Relaxed structures from a DFT study of a Si vacancy near the interface of SiO2 on 4H-SiC(1-100)

They can include metastable forms and reference structures, such as a clean host or a free molecule. Learned potentials proposed many of the starting structures, and made any amorphous part.

A periodic cell (C80H4O69Si111, net moment 2 μB), relaxed in HSE06:
264
Lattice="12.3112 0 0 0 10.0772 0 -0.1149 0.7693 25.09" pbc="T T T"
Si 7.604 5.158 0.207
Si 4.507 5.268 0.199
C 7.742 7.065 0.225
C 4.586 7.182 0.178
H 3.016 10.021 0.206
Si 1.456 5.282 0.341
C 1.46 7.173 0.269
Si 10.721 5.138 0.386
C 10.712 7.032 0.399
Si 3.005 2.772 1.142
C 6.056 4.566 1.075
Si 6.143 7.759 1.084
Si 12.265 2.639 1.187
Si 6.074 2.681 1.176
C 9.126 4.533 1.161
C 12.275 4.527 1.2
C 3.015 4.665 1.205
Si 3.031 7.75 1.151
Si 9.184 7.75 1.238
Si 12.249 7.751 1.217
C 3.012 9.618 1.227
C 6.138 9.641 1.217
C 12.187 9.628 1.245
Si 9.156 2.687 1.27
C 9.139 9.646 1.266
C 1.504 2.077 2.046
C 4.527 2.084 2.029
Si 1.463 0.184 2.062
Si 4.563 0.186 2.06
C 7.605 2.074 2.111
C 10.717 2.075 2.107
Si 7.604 0.182 2.188
Si 10.676 0.181 2.161
Si 6.097 5.203 2.896
Si 9.158 5.208 2.943
C 3.028 7.122 2.932
C 6.13 7.103 2.879
Si 3.029 5.237 2.966
Si 12.261 5.196 2.971
C 9.179 7.106 2.982
C 12.253 7.096 2.973
Si 1.494 2.699 3.825
Si 4.555 2.69 3.816
C 4.574 4.577 3.815
C 7.628 4.582 3.823
C 10.709 4.593 3.841
Si 1.487 7.738 3.835
Si 4.577 7.727 3.795
C 1.45 9.625 3.829
C 4.543 9.611 3.833
Si 7.63 2.695 3.861
Si 10.721 2.704 3.861
C 1.495 4.587 3.854
Si 7.636 7.728 3.853
Si 10.715 7.734 3.871
C 10.671 9.622 3.928
C 7.579 9.615 3.985
Si 2.997 0.168 4.69
Si 12.245 0.183 4.742
C 3.023 2.064 4.702
C 6.095 2.062 4.711
C 9.182 2.084 4.741
C 12.265 2.08 4.722
Si 9.129 0.199 4.83
Si 5.981 0.169 4.868
Si 1.502 5.222 5.621
Si 4.595 5.175 5.592
Si 7.668 5.2 5.604
Si 10.723 5.231 5.618
C 1.497 7.113 5.613
C 4.575 7.068 5.565
C 7.675 7.092 5.609
C 10.717 7.139 5.643
Si 6.115 7.687 6.44
C 3.03 9.611 6.448
Si 6.163 2.625 6.483
Si -0.026 2.712 6.488
Si 3.044 2.699 6.466
Si 9.23 2.677 6.516
C 6.15 4.537 6.481
C 3.05 4.583 6.496
C 9.205 4.57 6.502
C 12.268 4.602 6.503
Si 3.052 7.725 6.471
Si 12.274 7.744 6.511
Si 9.175 7.788 6.531
C 12.274 9.629 6.506
C 9.102 9.727 6.654
Si 4.633 10.276 7.169
C 4.593 2.083 7.314
C 7.754 1.872 7.4
C 1.506 2.075 7.351
C 10.78 2.094 7.409
Si 1.512 10.259 7.365
Si 10.765 10.282 7.423
C 8.061 0.335 7.584
Si 6.15 5.213 8.224
C 6.174 7.113 8.22
Si -0.032 5.233 8.282
Si 3.07 5.224 8.273
Si 9.23 5.23 8.263
C -0.018 7.123 8.29
C 3.08 7.118 8.255
C 9.239 7.122 8.271
C 4.679 9.624 8.979
C 7.771 9.737 8.953
Si 1.511 2.702 9.114
Si 4.614 2.715 9.055
Si 7.708 2.69 9.116
C 1.508 4.593 9.141
C 4.629 4.603 9.148
C 7.684 4.581 9.076
Si 1.538 7.748 9.142
Si 4.655 7.741 9.094
Si 7.708 7.805 9.083
C 1.536 9.633 9.135
Si 10.783 2.728 9.188
C 10.751 4.617 9.214
Si 10.758 7.756 9.184
C 10.802 9.644 9.182
C 3.083 2.053 9.883
C 6.134 2.093 9.923
Si 3.122 10.236 9.924
Si 6.195 10.298 9.865
C 9.237 2.096 10.027
Si 9.268 10.3 10.024
C 0.017 2.106 10.102
Si 0.021 10.279 10.078
Si 7.677 5.257 10.809
Si 1.506 5.245 10.905
Si 4.674 5.238 10.949
C 1.546 7.135 10.918
C 4.697 7.133 10.884
C 7.712 7.177 10.876
Si 10.744 5.272 11.017
C 10.741 7.164 10.987
Si 3.069 2.709 11.578
C 6.198 9.703 11.645
Si 6.099 2.698 11.671
C 3.064 4.599 11.714
Si 3.149 7.707 11.736
C 3.131 9.582 11.718
Si 9.243 2.711 11.786
C 6.235 4.574 11.819
C 9.141 4.591 11.77
Si 0.002 7.772 11.8
Si 6.208 7.833 11.769
Si 9.2 7.843 11.842
C 9.258 9.715 11.808
Si 0.021 2.762 11.912
C -0.018 4.659 11.919
C 0.023 9.636 11.871
C 1.654 2.06 12.627
C 4.551 2.107 12.55
C 7.63 2.146 12.602
Si 1.626 10.231 12.643
Si 4.651 10.297 12.559
Si 7.679 10.356 12.61
C 10.769 2.105 12.704
Si 10.797 10.309 12.771
O 8.709 4.965 13.121
O 3.322 6.935 13.19
O -0.048 7.11 13.298
Si 3.022 5.347 13.416
O 6.402 7.539 13.4
Si 7.167 4.465 13.484
O 8.981 7.589 13.469
Si 0.113 5.517 13.606
H 10.71 2.486 13.732
O 7.325 2.853 13.84
O 2.16 2.529 13.908
H 4.724 9.819 13.954
Si 3.799 2.785 14.09
O 7.61 9.755 14.124
O 1.601 5.264 14.166
O 1.81 9.703 14.165
O 4.029 4.41 14.289
Si 7.666 8.131 14.287
O 10.84 9.848 14.344
O 6.631 5.141 14.813
O 11.431 5.101 14.808
O 4.229 2.096 15.458
Si 1.803 9.012 15.623
O 2.819 7.744 15.73
O 7.671 7.869 15.884
O 0.271 8.559 15.915
Si 11.211 9.432 15.87
Si 6.13 5.169 16.345
Si 11.377 4.693 16.372
O 11.053 3.11 16.455
O 5.099 6.415 16.457
O 9.98 8.697 16.586
O 2.325 10.115 16.702
O 11.538 0.633 16.781
Si 4.006 7.529 16.826
Si 4.232 2.842 16.895
O 5.515 3.796 16.933
O 2.984 3.847 17.102
O 0.491 4.931 17.14
O 10.172 5.459 17.107
O 4.65 9.023 17.081
O 7.472 5.27 17.184
Si 8.522 8.375 17.208
Si 11.72 2.042 17.47
O 0.956 2.427 17.724
Si 3.619 10.156 17.689
Si 1.564 3.923 17.845
O 4.224 1.568 17.899
Si 8.816 5.543 17.984
O 7.796 9.651 17.955
O 3.266 7.117 18.211
O 8.677 7.152 18.296
O 11.046 2.134 18.925
O 8.86 4.385 19.135
O 3.195 9.614 19.157
O 1.832 4.331 19.383
Si 3.328 8.041 19.544
Si 8.005 10.216 19.498
O 9.57 9.8 19.656
O 7.876 1.802 19.776
O 4.796 7.794 20.159
Si 8.539 3.272 20.303
O 11.683 8.189 20.375
Si 11.269 2.182 20.528
O 2.067 7.66 20.451
O 6.988 9.331 20.461
Si 10.654 9.395 20.777
Si 1.207 4.353 20.872
O 0.185 3.109 21.005
O 0.407 5.761 21.042
O 11.505 0.672 21.073
O 9.892 2.826 21.073
Si 0.609 7.37 21.072
Si 6.085 8.093 21.079
O 6.906 6.702 21.27
O 7.765 4.205 21.425
O 2.417 4.152 21.964
O 9.67 8.981 21.981
Si 7.776 5.661 22.175
O 9.214 6.437 22.366
O 5.457 8.384 22.534
O 0.622 7.894 22.587
Si 9.357 7.892 23.098
O 2.905 8.986 23.166
Si 2.719 4.505 23.515
Si 4.447 8.935 23.644
O 7.298 5.469 23.728
Si 1.375 8.788 23.68
O 0.712 10.287 23.735
O 4.068 5.414 23.779
O 4.936 10.495 23.8
O 7.612 0.878 23.925
O 1.434 5.413 23.934
O 7.986 8.234 23.945
O 10.437 0.84 23.969
H 10.653 5.498 24.063
O 10.629 8.1 24.084
Si 11.931 1.02 24.618
Si 6.143 1.108 24.616
O 2.835 3.257 24.586
Si 9.021 1.193 24.679
O 12.173 2.637 24.802
O 5.941 2.717 24.79
O 9.042 2.814 24.863

A periodic cell (C80H4O69Si111, net moment 2 μB), relaxed in HSE06:
264
Lattice="12.3112 0 0 0 10.0772 0 -0.1149 0.7693 25.09" pbc="T T T"
Si 7.62 5.19 0.196
Si 4.521 5.303 0.186
C 7.761 7.095 0.206
C 4.601 7.216 0.167
H 3.028 10.05 0.196
Si 1.474 5.316 0.333
C 1.484 7.206 0.26
Si 10.746 5.169 0.37
C 10.739 7.06 0.382
Si 6.091 2.715 1.141
Si 3.021 2.808 1.131
C 6.069 4.601 1.058
C 9.148 4.566 1.14
Si 3.052 7.784 1.148
Si 6.161 7.794 1.06
Si 9.183 2.721 1.233
Si 12.292 2.672 1.172
C 12.296 4.559 1.193
C 3.03 4.702 1.198
Si 9.21 7.781 1.209
Si 12.273 7.783 1.205
C 3.037 9.652 1.219
C 6.161 9.678 1.166
C 9.19 9.677 1.19
C 12.228 9.662 1.218
Si 4.591 0.227 2.033
C 1.525 2.11 2.042
C 4.545 2.126 2.005
Si 1.493 0.217 2.063
Si 7.66 0.214 2.087
Si 10.713 0.212 2.114
C 7.629 2.11 2.064
C 10.74 2.107 2.079
Si 6.103 5.242 2.877
Si 9.174 5.238 2.921
C 6.142 7.14 2.857
C 3.047 7.162 2.937
Si 12.276 5.228 2.964
Si 3.038 5.276 2.961
C 9.2 7.132 2.957
C 12.273 7.128 2.967
Si 1.508 2.729 3.822
Si 4.563 2.734 3.793
Si 7.646 2.736 3.819
Si 10.739 2.735 3.834
C 4.581 4.628 3.811
C 7.637 4.62 3.799
C 10.718 4.624 3.829
Si 1.503 7.771 3.841
Si 4.602 7.776 3.793
Si 7.655 7.758 3.811
C 7.663 9.645 3.832
C 1.49 9.659 3.842
C 4.595 9.661 3.816
C 1.505 4.62 3.852
Si 10.728 7.76 3.857
C 10.717 9.647 3.874
Si 3.048 0.202 4.706
Si 6.137 0.216 4.695
Si 9.171 0.222 4.731
Si 12.262 0.209 4.735
C 3.04 2.098 4.696
C 6.105 2.099 4.662
C 9.197 2.111 4.695
C 12.273 2.106 4.711
Si 1.496 5.249 5.624
Si 4.595 5.248 5.59
Si 7.649 5.242 5.583
Si 10.711 5.259 5.61
C 1.495 7.146 5.623
C 7.654 7.132 5.586
C 4.614 7.166 5.588
C 10.696 7.169 5.644
Si 6.123 2.685 6.43
Si 3.04 2.715 6.464
Si 9.198 2.704 6.471
Si 12.266 2.727 6.481
C 3.05 4.609 6.489
C 6.124 4.578 6.456
C 9.18 4.608 6.489
C 12.252 4.621 6.497
Si 3.056 7.755 6.49
Si 6.166 7.797 6.49
Si 9.131 7.82 6.521
Si 12.251 7.768 6.517
C 3.071 9.643 6.482
C 6.304 9.734 6.511
C 9.011 9.749 6.548
C 12.228 9.656 6.511
C 7.652 0.349 6.947
C 7.661 1.888 7.252
C 1.49 2.091 7.346
C 4.589 2.079 7.306
Si 10.665 0.228 7.411
C 10.737 2.116 7.392
Si 1.497 10.273 7.374
Si 4.649 10.273 7.352
Si 6.119 5.199 8.219
C 6.118 7.091 8.231
Si 3.05 5.207 8.279
Si 12.248 5.239 8.28
Si 9.171 5.257 8.266
C 3.041 7.102 8.269
C 12.242 7.13 8.295
C 9.127 7.203 8.304
Si 7.681 2.598 9.062
Si 1.492 2.693 9.115
Si 4.621 2.654 9.063
C 7.647 4.527 9.058
C 1.48 4.583 9.139
Si 1.496 7.738 9.15
Si 4.602 7.704 9.129
C 1.501 9.626 9.146
C 4.613 9.582 9.097
Si 10.754 2.731 9.178
C 4.615 4.555 9.157
C 10.709 4.628 9.202
Si 7.547 7.819 9.222
Si 10.694 7.762 9.194
C 10.739 9.644 9.179
C 6.159 1.938 9.903
C 3.064 2.026 9.886
Si 6.235 10.067 9.94
C 9.216 2.076 10.012
Si 3.079 10.209 9.986
C -0.011 2.099 10.094
Si -0.026 10.272 10.08
Si 9.253 10.286 10.124
Si 7.646 5.186 10.809
Si 1.478 5.222 10.906
C 1.512 7.112 10.923
C 4.667 7.081 10.919
Si 4.649 5.184 10.959
Si 10.71 5.252 11.013
C 7.671 7.098 10.959
C 10.701 7.144 10.997
Si 3.045 2.676 11.582
Si 6.094 2.605 11.656
C 3.031 4.563 11.72
C 6.173 9.624 11.75
Si 9.218 2.67 11.784
C 6.209 4.49 11.809
C 9.116 4.545 11.769
Si 3.111 7.671 11.756
Si -0.033 7.75 11.804
C 3.09 9.543 11.765
Si -0.006 2.741 11.913
C -0.049 4.637 11.917
Si 6.17 7.758 11.854
Si 9.17 7.797 11.89
C -0.01 9.615 11.876
C 9.25 9.674 11.89
C 4.531 2.062 12.547
C 1.627 2.03 12.63
C 7.615 2.086 12.618
Si 4.612 10.252 12.605
C 10.746 2.076 12.705
Si 1.588 10.201 12.668
Si 7.662 10.3 12.676
Si 10.788 10.283 12.815
O 8.677 4.928 13.114
O 3.276 6.899 13.209
O 12.236 7.086 13.303
Si 2.987 5.308 13.423
Si 7.143 4.409 13.485
O 6.368 7.472 13.486
O 8.958 7.544 13.519
Si 0.081 5.491 13.606
H 10.675 2.48 13.724
O 7.316 2.803 13.848
O 2.146 2.499 13.908
H 4.654 9.806 14.013
Si 3.786 2.754 14.088
O 1.564 5.221 14.171
O 1.748 9.682 14.195
O 7.595 9.705 14.193
O 4.008 4.38 14.288
Si 7.644 8.079 14.344
O 10.865 9.845 14.393
O 6.618 5.083 14.819
O 11.397 5.076 14.806
O 4.219 2.076 15.461
Si 1.785 8.986 15.649
O 2.81 7.723 15.741
O 7.656 7.816 15.937
Si 11.209 9.408 15.918
O 0.261 8.525 15.97
O 11.052 3.077 16.448
Si 11.362 4.664 16.37
Si 6.124 5.142 16.352
O 5.093 6.39 16.453
O 9.968 8.666 16.608
O 2.32 10.094 16.715
O 11.525 0.598 16.848
Si 4.006 7.508 16.827
Si 4.222 2.823 16.898
O 5.507 3.773 16.947
O 2.976 3.83 17.103
O 0.479 4.908 17.13
O 10.161 5.427 17.113
O 4.649 9.004 17.079
O 7.465 5.249 17.195
Si 8.516 8.345 17.242
Si 11.714 2.029 17.487
O 0.953 2.409 17.733
Si 3.619 10.136 17.693
Si 1.554 3.909 17.844
O 4.219 1.55 17.902
Si 8.809 5.517 17.996
O 7.79 9.628 17.974
O 3.277 7.097 18.219
O 8.678 7.123 18.329
O 11.042 2.17 18.94
O 8.859 4.362 19.147
O 3.204 9.596 19.163
O 1.817 4.331 19.379
Si 3.343 8.024 19.548
Si 8.015 10.209 19.508
O 9.587 9.806 19.643
O 7.881 1.792 19.791
O 4.815 7.785 20.156
Si 8.544 3.258 20.321
O 11.703 8.194 20.363
Si 11.276 2.19 20.54
O 2.087 7.642 20.461
O 7.007 9.326 20.477
Si 10.675 9.401 20.761
Si 1.207 4.362 20.875
O 0.188 3.118 21.026
O 0.405 5.768 21.049
O 11.529 0.674 21.057
O 9.894 2.813 21.098
Si 0.622 7.375 21.073
Si 6.101 8.084 21.079
O 6.924 6.695 21.261
O 7.778 4.2 21.44
O 2.427 4.174 21.957
O 9.686 8.991 21.963
Si 7.794 5.663 22.173
O 9.231 6.446 22.365
O 5.475 8.369 22.535
O 0.634 7.918 22.583
Si 9.373 7.908 23.084
O 2.928 9.001 23.143
Si 2.731 4.536 23.504
Si 4.467 8.956 23.627
O 7.311 5.486 23.724
Si 1.399 8.814 23.666
O 0.754 10.321 23.711
O 4.964 10.517 23.748
O 4.08 5.446 23.768
O 7.643 0.926 23.878
O 10.489 0.891 23.913
O 1.448 5.447 23.925
O 8.001 8.259 23.923
H 10.687 5.521 24.05
O 10.645 8.134 24.068
Si 6.166 1.142 24.565
Si 11.974 1.058 24.589
Si 9.066 1.232 24.617
O 2.847 3.291 24.577
O -0.097 2.674 24.786
O 5.95 2.749 24.754
O 9.081 2.852 24.824

A periodic cell (C80H4O69Si111, charge -1, net moment 3 μB), relaxed in HSE06:
264
Lattice="12.3112 0 0 0 10.0772 0 -0.1149 0.7693 25.09" pbc="T T T"
Si 7.627 5.168 0.203
Si 4.53 5.281 0.189
C 7.768 7.073 0.21
C 4.611 7.195 0.165
H 3.027 10.028 0.177
Si 1.48 5.296 0.33
C 1.493 7.186 0.251
Si 10.75 5.147 0.373
C 10.745 7.039 0.38
Si 3.029 2.786 1.134
C 9.153 4.542 1.142
C 6.077 4.578 1.06
Si 3.059 7.764 1.145
Si 6.17 7.772 1.071
Si 12.297 2.649 1.174
Si 6.1 2.691 1.151
Si 9.187 2.697 1.243
C 12.303 4.537 1.186
C 3.036 4.68 1.192
Si 9.217 7.758 1.216
Si 12.282 7.762 1.2
C 3.042 9.632 1.201
C 12.238 9.64 1.206
C 6.171 9.656 1.17
C 9.195 9.654 1.193
Si 4.591 0.204 2.028
C 1.532 2.088 2.039
C 4.551 2.103 2.006
Si 1.502 0.194 2.056
Si 7.668 0.19 2.107
Si 10.725 0.187 2.111
C 7.635 2.087 2.076
C 10.747 2.081 2.079
Si 6.112 5.218 2.887
Si 9.181 5.213 2.931
C 3.055 7.139 2.925
C 6.152 7.117 2.861
Si 12.284 5.202 2.961
Si 3.047 5.253 2.959
C 9.209 7.109 2.959
C 12.287 7.103 2.952
Si 1.514 2.706 3.825
Si 4.573 2.708 3.803
Si 7.653 2.706 3.84
Si 10.741 2.701 3.844
C 1.513 4.597 3.847
C 4.585 4.599 3.806
C 7.645 4.594 3.806
C 10.73 4.589 3.819
Si 1.514 7.749 3.834
Si 7.666 7.738 3.828
Si 4.606 7.758 3.794
C 1.5 9.636 3.829
C 4.593 9.645 3.795
C 7.669 9.624 3.85
Si 10.748 7.737 3.852
C 10.735 9.625 3.856
Si 3.052 0.183 4.706
Si 6.133 0.191 4.717
Si 12.276 0.183 4.733
C 3.045 2.08 4.701
C 6.11 2.081 4.684
C 9.202 2.08 4.713
C 12.283 2.082 4.713
Si 9.187 0.186 4.759
Si 1.505 5.228 5.622
Si 4.587 5.227 5.585
Si 7.659 5.222 5.595
Si 10.739 5.226 5.6
C 1.511 7.122 5.612
C 4.594 7.116 5.571
C 7.669 7.111 5.594
C 10.75 7.108 5.612
C 6 9.581 6.405
Si 3.042 2.704 6.474
Si 6.124 2.685 6.458
Si 9.208 2.687 6.493
Si 12.274 2.705 6.488
C 3.05 4.594 6.494
C 6.111 4.591 6.459
C 9.212 4.594 6.477
C 12.27 4.594 6.498
Si 3.062 7.747 6.482
Si 12.276 7.747 6.504
Si 6.143 7.752 6.48
Si 9.197 7.752 6.501
C -0.026 9.634 6.505
C 3.037 9.634 6.483
C 9.326 9.585 6.451
C 4.581 2.078 7.325
C 7.661 2.224 7.345
C 1.496 2.079 7.356
C 10.755 2.089 7.397
Si 1.504 10.262 7.375
Si 4.598 10.264 7.357
Si 10.735 10.27 7.405
Si 6.127 5.22 8.228
C 6.146 7.11 8.242
Si 3.056 5.224 8.278
Si 9.206 5.222 8.258
Si 12.259 5.226 8.279
C -0.038 7.119 8.287
C 3.063 7.117 8.268
C 9.213 7.111 8.268
Si 1.487 2.697 9.122
Si 4.596 2.704 9.072
Si 7.665 2.686 9.113
C 1.489 4.588 9.145
C 7.656 4.593 9.1
Si 1.514 7.744 9.147
Si 4.628 7.734 9.134
Si 7.679 7.751 9.136
C 4.594 9.615 9.119
Si 10.749 2.712 9.18
C 4.608 4.593 9.163
C 10.728 4.604 9.209
Si 10.727 7.75 9.178
C 1.503 9.63 9.156
C 10.766 9.637 9.18
C 7.692 9.582 9.281
C 3.053 2.046 9.904
C 6.106 2.069 9.952
C 9.201 2.079 10.019
Si 3.064 10.225 10
Si 6.137 10.268 9.962
Si 9.221 10.276 10.031
C -0.013 2.097 10.104
Si -0.022 10.269 10.081
Si 7.65 5.234 10.837
Si 1.481 5.235 10.908
C 1.518 7.125 10.927
C 4.667 7.113 10.923
C 7.682 7.124 10.937
Si 4.651 5.22 10.968
Si 10.713 5.257 11.011
C 10.711 7.15 10.989
Si 3.036 2.698 11.597
Si 6.069 2.672 11.695
C 3.033 4.586 11.732
Si 9.211 2.684 11.782
C 6.206 4.545 11.847
C 9.12 4.562 11.78
Si 3.113 7.696 11.762
Si -0.032 7.762 11.8
Si 6.18 7.81 11.817
C 3.075 9.568 11.787
C 6.132 9.683 11.754
C 9.234 9.7 11.842
Si -0.013 2.751 11.913
C -0.047 4.648 11.92
Si 9.172 7.824 11.863
C -0.016 9.625 11.883
C 1.615 2.052 12.643
C 4.514 2.093 12.579
C 7.603 2.122 12.625
Si 4.593 10.28 12.639
C 10.738 2.089 12.709
Si 1.572 10.223 12.677
Si 7.65 10.333 12.651
Si 10.764 10.294 12.787
O 8.695 4.939 13.135
O 3.277 6.923 13.219
O 12.236 7.101 13.304
Si 2.984 5.334 13.43
Si 7.152 4.442 13.498
O 6.384 7.511 13.454
O 8.972 7.57 13.501
Si 0.081 5.506 13.601
H 10.671 2.482 13.731
O 2.12 2.525 13.927
O 7.314 2.834 13.865
H 4.62 9.838 14.049
Si 3.759 2.781 14.104
O 1.561 5.248 14.18
O 1.731 9.724 14.215
O 7.609 9.734 14.174
O 3.992 4.405 14.314
Si 7.657 8.108 14.316
O 10.834 9.846 14.371
O 6.63 5.116 14.839
O 11.396 5.094 14.807
O 4.188 2.093 15.478
O 2.799 7.751 15.743
Si 1.769 9.011 15.655
O 7.66 7.838 15.915
Si 11.194 9.424 15.89
O 0.246 8.54 15.966
Si 11.348 4.686 16.367
Si 6.111 5.164 16.358
O 11.032 3.101 16.456
O 5.083 6.416 16.457
O 9.965 8.687 16.608
O 2.297 10.104 16.743
O 11.517 0.623 16.812
Si 3.995 7.534 16.824
Si 4.203 2.846 16.906
O 5.488 3.795 16.951
O 2.961 3.858 17.112
O 0.458 4.929 17.144
O 10.139 5.447 17.102
O 4.636 9.03 17.086
O 7.434 5.268 17.23
Si 8.51 8.36 17.226
Si 11.703 2.041 17.474
O 0.94 2.428 17.722
Si 3.604 10.156 17.706
Si 1.538 3.928 17.846
O 4.196 1.575 17.917
Si 8.797 5.535 17.998
O 7.785 9.641 17.966
O 3.265 7.118 18.215
O 8.672 7.143 18.322
O 11.04 2.157 18.934
O 8.865 4.372 19.145
O 3.205 9.61 19.18
O 1.808 4.335 19.383
Si 8.012 10.21 19.503
Si 3.34 8.032 19.551
O 9.581 9.803 19.644
O 7.88 1.794 19.784
O 4.813 7.782 20.151
Si 8.543 3.262 20.314
O 11.699 8.188 20.363
Si 11.273 2.184 20.535
O 2.082 7.64 20.456
O 7.002 9.324 20.469
Si 10.668 9.393 20.763
Si 1.205 4.357 20.881
O 0.185 3.111 21.021
O 11.523 0.668 21.054
O 9.894 2.813 21.089
O 0.402 5.763 21.053
Si 0.619 7.37 21.075
Si 6.101 8.079 21.076
O 6.924 6.689 21.253
O 7.772 4.197 21.432
O 2.429 4.16 21.956
O 9.681 8.979 21.962
Si 7.793 5.659 22.173
O 9.232 6.437 22.352
O 5.477 8.359 22.53
O 0.637 7.911 22.581
Si 9.373 7.894 23.086
O 2.937 8.986 23.138
Si 2.738 4.519 23.508
Si 4.474 8.94 23.634
O 7.316 5.476 23.721
Si 1.408 8.801 23.668
O 0.76 10.307 23.699
O 4.088 5.427 23.765
O 4.975 10.5 23.751
O 7.651 0.905 23.877
O 10.493 0.875 23.911
O 1.455 5.431 23.918
O 8 8.236 23.922
H 10.685 5.506 24.05
O 10.646 8.114 24.064
Si 11.98 1.04 24.587
Si 6.178 1.12 24.575
Si 9.071 1.21 24.626
O 2.854 3.271 24.573
O -0.092 2.656 24.782
O 5.963 2.728 24.76
O 9.082 2.83 24.83
